{"compound": "gallium arsenide (GaAs)", "system": "substitutional niobium on the gallium site, most favourable atomic arrangement for each defect charge", "method": "r²SCAN", "min eig(P_ij), elastic dipole tensor, q = +1, E_F − E_VBM = 0 (positive for expansion) [eV]": 3.9, "second-largest principal value of the elastic dipole tensor P_ij at q = +1 with the Fermi level at the valence band edge (positive sign for expansion) [eV]": 3.9, "highest principal component of the elastic dipole tensor, P_max (charge state +1, Fermi level at the valence band maximum, positive for expansion of the host) [eV]": 5.3}
{"compound": "4H-silicon carbide", "system": "substitutional magnesium on the silicon site next to substitutional titanium on the silicon site, most favourable atomic arrangement for each defect charge", "method": "r²SCAN", "remark": "not checked against measurements", "min eig(P_ij), elastic dipole tensor, q = -1, E_F − E_VBM = 0 (positive for expansion) [eV]": 12.9, "second-largest principal value of the elastic dipole tensor P_ij at q = -1 with the Fermi level at the valence band edge (positive sign for expansion) [eV]": 19.8, "highest principal component of the elastic dipole tensor, P_max (charge state -1, Fermi level at the valence band maximum, positive for expansion of the host) [eV]": 21.9}
{"compound": "alpha-alumina", "space_group": "R-3c", "system": "substitutional scandium on the aluminum site, most favourable atomic arrangement for each defect charge", "method": "DD-r2SCAN", "remark": "the supercell may bias an open shell's anisotropy; not checked against measurements", "min eig(P_ij), elastic dipole tensor, q = +1, E_F − E_VBM = 0 (positive for expansion) [eV]": 13.4, "second-largest principal value of the elastic dipole tensor P_ij at q = +1 with the Fermi level at the valence band edge (positive sign for expansion) [eV]": 15.6, "highest principal component of the elastic dipole tensor, P_max (charge state +1, Fermi level at the valence band maximum, positive for expansion of the host) [eV]": 21.1}